First-principles data

| formula | system | theory | remark | result |
|---|---|---|---|---|
| OH-terminated α-cristobalite SiO<sub>2</sub>(101) (4.9 single silanols/nm²) | etch step (*O)3Si(OH) + HCl(g) → (*O)3SiCl + H2O(g) (HCl replacing OH), A = 1.63 nm² per surface cell | ωB97M-V//r2SCAN+rVV10 with a CCSD(T) cluster correction | not checked against measurements | adsorption energy before reaction (negative if bound) -0.31 eV; reaction energy (from the separated reactants to the separated products) 0.32 eV; reaction energy (from the separated reactants to the adsorbed products, before desorption) -0.04 eV; desorption energy of the gaseous product 0.36 eV |
| Si | Au–F complex (Au<sub>Si</sub>–F<sub>i</sub>), net charge +1, Cs with pseudo-C3v symmetry | PBEsol at r2SCAN's lattice | further local modes may be missing | bond length F-Si (at the defect, 64-site cell, one k-point) 1.637 Å |
| single gas-phase pair of neutral K and Re atoms | spin treatment: unrestricted, state: lowest found | scalar-relativistic LDA | unlike r2SCAN's | net number of unpaired spins (1.5 Å apart) 2; net number of unpaired spins (1.6 Å apart) 2; net number of unpaired spins (1.8 Å apart) 2; net number of unpaired spins (2 Å apart) 2 |
| monoclinic HfO<sub>2</sub> | Al–N complex (Al<sub>Hf</sub>–N<sub>O</sub>), charge +3, spin 1/2, on the O site with 3 Hf at a mean 2.08 Å, about C1 symmetry, nucleus: O with 1 N at 1.30 Å and 2 Hf at 2.16 to 2.38 Å, 1.3 Å from the atom with the most spin | r2SCAN on HSE06 geometries | - | quadrupole coupling eQVzz/h of ¹⁷O -11.5 MHz; net spin on the atom (in its Voronoi cell) 0.232 electrons |